Crystal & Space group & System & Theory & Remark & Result \\
\hline
rhombohedral perovskite AlLaO$_{3}$ & - & complex of a H interstitial and a H interstitial & DFT (r2SCAN) & - & ε(2+/0) − E$_{v}$ 2.51 eV \\
Sr2Hf3O8 & C2/m & Sr vacancy & hybrid DFT (HSE06) & - & ε(1−/2−) − E$_{v}$ 1.25 eV; E$_{c}$ − ε(1−/2−) 4.70 eV \\
GaAl2N3 & Cc & Si on Ga's site & r2SCAN with HSE06 band edges & - & ε(1+/0) − E$_{v}$ 4.49 eV; E$_{c}$ − ε(1+/0) 0.07 eV \\
rock-salt PbTe & Fm$\bar{3}$m, #225 & Te-site N & hybrid DFT (HSE06) & - & ε(0/1−) − E$_{v}$ 0.00 eV; E$_{c}$ − ε(0/1−) 1.15 eV \\
BaTe$_{4}$O$_{9}$ & C2/c, #15 & Ba vacancy & hybrid DFT (HSE06) & - & ε(0/2−) − E$_{v}$ 1.13 eV; E$_{c}$ − ε(0/2−) 3.17 eV \\
cubic In$_{2}$O$_{3}$ & - & complex of O-site C and O-site C & PBE0 & C_O–C_O(+6) may not be converged; a level of C_O–C_O may be missing & ε(6+/4+) − E$_{v}$ 0.87 eV \\
Al4C2SeS & I-4 & Al vacancy & DD-RSH-CAM & - & ε(3+/2+) − E$_{v}$ 0.47 eV; E$_{c}$ − ε(3+/2+) 2.15 eV; ε(2+/1+) − E$_{v}$ 0.99 eV; E$_{c}$ − ε(2+/1+) 1.63 eV; ε(1+/1−) − E$_{v}$ 1.36 eV; E$_{c}$ − ε(1+/1−) 1.26 eV \\
ordered CdSe$_{0.5}$S$_{0.5}$ & P3m1, #156 & Cd-site In, site 1b at 1/3 2/3 0.48 & r2SCAN+rVV10 with HSE06 band edges & - & ε(1+/0) − E$_{v}$ 1.71 eV; E$_{c}$ − ε(1+/0) 0.02 eV \\
MgCaBaSbP & Cmc2$_{1}$, #36 & P-site C & r2SCAN+rVV10 with HSE06 band edges & - & ε(0/1−) − E$_{v}$ 0.60 eV; E$_{c}$ − ε(0/1−) 0.70 eV \\
4H-SiC & P63mc & vanadium (V, which isn't a vacancy) on Si's site next to interstitial C & hybrid DFT (HSE06) & - & ε(0/1−) − E$_{v}$ 2.00 eV; E$_{c}$ − ε(0/1−) 1.14 eV \\
Sr2V2O7 & C2/m & interstitial H & DD-RSH-CAM & - & ε(1+/0) − E$_{v}$ 3.41 eV; E$_{c}$ − ε(1+/0) 3.64 eV \\
ScI$_{3}$ & R$\bar{3}$, #148 & H interstitial & hybrid DFT (HSE06) & - & ε(1+/1−) − E$_{v}$ 1.63 eV; E$_{c}$ − ε(1+/1−) 1.41 eV \\
ZnTe & P6$_{3}$mc, #186 & Zn self-interstitial & r2SCAN+rVV10 with HSE06 band edges & further charges may be stable & ε(2+/1+) − E$_{v}$ 0.84 eV; E$_{c}$ − ε(2+/1+) 1.48 eV; ε(1+/0) − E$_{v}$ 1.02 eV; E$_{c}$ − ε(1+/0) 1.31 eV \\
Ba$_{3}$ScCO$_{3}$F$_{7}$ & Cmcm, #63 & O vacancy, site 8g at 0.1 0.59 0.25 & r2SCAN with HSE06 band edges & further charges may be stable & ε(1−/2−) − E$_{v}$ 6.86 eV; E$_{c}$ − ε(1−/2−) 0.29 eV \\
ordered Cd$_{0.5}$Zn$_{0.5}$Te & Cm, #8 & Te vacancy, site 2a at 0.44 0 0.79 & hybrid DFT (HSE06) & - & ε(2+/0) − E$_{v}$ 0.71 eV; E$_{c}$ − ε(2+/0) 1.12 eV; ε(0/2−) − E$_{v}$ 1.69 eV; E$_{c}$ − ε(0/2−) 0.14 eV \\
HfBaN$_{2}$ & P4/nmm, #129 & H interstitial & hybrid DFT (HSE06) & - & ε(1+/1−) − E$_{v}$ 2.01 eV; E$_{c}$ − ε(1+/1−) 0.28 eV \\